Simulation summary

[PBE] monoclinic lithium carbonate: enthalpy of formation = -1.91 eV atom⁻¹ [expt.: formation enthalpy -1215.9 kJ/mol (298 K)]
[r2SCAN] Ca3Ga2Sn2 (Immm): enthalpy of formation = -0.68 eV atom⁻¹
[r2SCAN] Sr4Cu3MnO9 (Pm-3n): enthalpy of formation = -2.10 eV atom⁻¹
[r2SCAN+U] RaVO3 (P6_3/mmc): enthalpy of formation = -2.78 eV atom⁻¹
[r2SCAN+rVV10] Rb3Cr5O10 (Cm): enthalpy of formation = -2.28 eV atom⁻¹
[r2SCAN+rVV10] thallium bismuth telluride (P6_3/mmc): enthalpy of formation = -0.34 eV atom⁻¹
[HSE06] BaPtTe2 (Cmcm): enthalpy of formation = -1.13 eV atom⁻¹
[r2SCAN+U] MgNiO2 (P2/m): enthalpy of formation = -2.14 eV atom⁻¹
[PBE] LiMgCuGe (F-43m): enthalpy of formation = -0.22 eV atom⁻¹
[r2SCAN] K2LiVO4 (I-4): enthalpy of formation = -2.42 eV atom⁻¹
[r2SCAN+rVV10] SbAsO3 (R3): enthalpy of formation = -1.29 eV atom⁻¹
[PBE] strontium digermanide (P-3m1): enthalpy of formation = -0.50 eV atom⁻¹
[r2SCAN+rVV10] RaCd2I4F2 (R-3m): enthalpy of formation = -1.77 eV atom⁻¹
[r2SCAN] alpha-LiMgP: enthalpy of formation = -0.90 eV atom⁻¹
[r2SCAN+rVV10] Cu3SiBS5 (P1): enthalpy of formation = -0.50 eV atom⁻¹
[r2SCAN+rVV10] Ti4CBi2 (Pmma): enthalpy of formation = -0.31 eV atom⁻¹